Simulation summary

r2SCAN gives AgIn5S8 [F-43m] a cell volume per atom of 23.0 Å^3/atom.